AlInO3 (space group R-3c) was studied in SevenNet-0 (machine-learned potential), where its shear modulus (Hill average) equals 59.76 GPa, its Young's modulus (Hill average) equals 160.6 GPa, its elastic constant C11 equals 291.9 GPa, its elastic constant C12 equals 202.8 GPa, its elastic constant C13 equals 83.88 GPa and its elastic constant C33 equals 255.2 GPa. Fe3Co6InAl2 (space group Immm) was studied in MACE-MPA-0 (machine-learned potential), where its shear modulus (Hill average) equals 88.63 GPa and its Young's modulus (Hill average) equals 232.0 GPa. Bi2RuAlO6 (space group R-3) was studied in MACE-MPA-0 (machine-learned potential), where its shear modulus (Hill average) equals 46.96 GPa, its Young's modulus (Hill average) equals 123.8 GPa, its Poisson's ratio (Hill average) equals 0.318, its longitudinal speed of sound in a polycrystal equals 4.463 km/s, its transverse speed of sound in a polycrystal equals 2.305 km/s and its elastic Debye temperature equals 335.0 K. wurtzite Si0.5Ge0.5 (space group P63mc) was studied in GGA-PBE, where its shear modulus (Hill average) equals 54.96 GPa, its Young's modulus (Hill average) equals 132.5 GPa and its energy relative to the R-3m structure equals 21.73 meV/atom. PdCuAl4 (space group P4/mmm) was studied in PET-OMat-S (machine-learned potential), where its shear modulus (Hill average) equals 45.04 GPa, its Young's modulus (Hill average) equals 117.3 GPa, its elastic constant C11 equals 176.6 GPa, its elastic constant C12 equals 30.65 GPa, its elastic constant C13 equals 79.00 GPa and its elastic constant C33 equals 164.1 GPa. Within MACE-MPA-0+D3(BJ) (machine-learned potential), In7AlN8 (space group Cm) is found to have a shear modulus (Hill average) of 56.31 GPa, a Young's modulus (Hill average) of 147.6 GPa, a Poisson's ratio (Hill average) of 0.311, a Vickers hardness (empirical estimate) of 8.503 GPa, a longitudinal speed of sound in a polycrystal of 5.607 km/s and a transverse speed of sound in a polycrystal of 2.937 km/s. Within EAM (force field), Mo2PtAg (space group Pmm2) is found to have a shear modulus (Hill average) of 31.94 GPa and a Young's modulus (Hill average) of 88.99 GPa. Within GGA-PBE, ordered SnS0.5Se0.5 (space group R-3m) (cell parameters taken from Ge2SSe) is found to have a shear modulus (Hill average) of 31.79 GPa, a Young's modulus (Hill average) of 87.07 GPa, an elastic constant C11 of 156.4 GPa, an elastic constant C12 of 71.72 GPa, an elastic constant C13 of 106.7 GPa and an elastic constant C33 of 116.4 GPa.